Computed values

At the DFT (r2SCAN) level, Ag1 Mg4 Pd2 Rh1 in R-3m (under biaxial strain of +3% in the (11-20) plane) shows a V/N of 16.4 Å3/atom.